Within optB88-vdW//r2SCAN+rVV10, H2 adsorbed on hydroxylated monoclinic ZrO2(-111), with 4.5 bridging OH per nm², carrying the product of O-H* + RuO4 → O-RuO3(OH)* (lateral cell area: 1.33 nm²) (remark: not checked against measurements) is found to have a molecular adsorption energy (negative if bound) of -0.10 eV.